Computed values

r2SCAN+D3(BJ) gives In2AlNAs2 (I-4m2) a volume of 21.5 Å^3/atom.
r2SCAN+D3(BJ) gives Pd3PtTe2Se6 (P1, No. 1) a volume of 21.0 Å^3/atom.
HSE06 hybrid DFT predicts that Co3Si2Ge2 (Cm) has a volume of 12.9 Å^3/atom.
r2SCAN meta-GGA gives InAuPdY (F-43m, No. 216) a volume of 20.1 Å^3/atom.
DFT (PBEsol) predicts that Ba8Cu3Au3Zn2 (Fmm2) has a volume of 32.3 Å^3/atom.
DFT (PBEsol) gives HfSeH2 (R3m) a volume of 11.6 Å^3/atom.
DFT (PBEsol) gives Ni2Li3NaK2O4 (C222, No. 21) a volume of 13.5 Å^3/atom.
r2SCAN meta-GGA predicts that PbTe3 (P4/nmm, No. 129) has a volume of 33.5 Å^3/atom.
SevenNet-0 (machine-learned potential) gives NiPt2Fe2Mn (P4/mmm, No. 123) (remark: not the ground state) a volume of 12.4 Å^3/atom.
DFT (PBEsol) predicts that Ga2Fe3Re3 (Pmmm, No. 47) has a volume of 13.2 Å^3/atom.
r2SCAN meta-GGA predicts that Ga2PSb (Cm, No. 8) has a volume of 24.2 Å^3/atom.
HSE06 hybrid DFT gives Zn3Se2Te (Cc, No. 9) a volume of 25.0 Å^3/atom.